| crystal | space group | case | functional | result | experiment |
|---|---|---|---|---|---|
| TaNbAs2P2 | Cm | - | PBE | density of states within about 0.4 eV of the Fermi level 0.138 states/eV per atom; energy of mixing from NbAsP and TaAsP in the Cm structure -0.806 meV/atom | - |
| AlN | F-43m | Ge substituting for Al, 1 in 27 | PBE | substitution energy 4.04 eV | - |
| LiCoAs | P4/nmm | (100) surface, 9.4 Å film | r2SCAN+rVV10 | computed band gap 0.00 eV | - |
| L10 NiFe | P4/mmm | - | PBE | lattice constant a 2.510 Å; lattice constant c 3.582 Å; density 8.426 g/cm³; mean distance to the nearest neighbour 2.510 Å; shortest distance between two atoms 2.510 Å | a = 2.533, c = 3.582 Å (tetrataenite, X-ray diffraction); NiFe (tetrataenite, P4/mmm): density = 8.275 g/cm³ (calculated from cell) |